First-principles data

compound, case, method, remark, ²H NMR quadrupolar coupling parameter C_Q [MHz], EFG asymmetry parameter η
low-density a-InGaZnO4 (ρ = 4.75 g/cm³), "H atom (neighbours In at 1.83 Å (which has 5 O), In at 2.11 Å (5 O); nearest O at 2.63 and 2.73 Å) at an O vacancy holding one H (charge -1; as H on metal; the missing O was bonded to 3 In; nearest metals In at 2.0 Å, In at 2.2 Å, In at 2.3 Å, Ga at 3.2 Å and Zn at 3.6 Å)", r²SCAN, "such values missed their lab check, which had only other elements; a learned potential made the glass; it may ionize in a larger cell; metals trap two of the electrons, and in HSE06 such forms are almost never as stable as charge +1", 0.046, 0.15